{"formula": "ZrTiO4", "sg": "Pmma", "case": "(100) surface, 7.8 Å film", "xc": "MACE-MPA-0 (machine-learned potential)", "surface energy [J/m²]": 0.58}
{"formula": "CrIBr2", "case": "sheet", "xc": "HSE", "electron affinity [eV]": 4.47}
{"formula": "Ca2BiNbO6", "sg": "Amm2, No. 38", "xc": "r²SCAN", "calculated widest gap near the Fermi level [eV]": 3.492, "calculated gap between filled and empty levels [eV]": 3.492}
{"formula": "zinc-blende SnC", "sg": "F-43m", "case": "(110) surface, 9.0 Å film, hydrogen-capped", "xc": "HSE06@PBE", "calculated band gap [eV]": 2.51}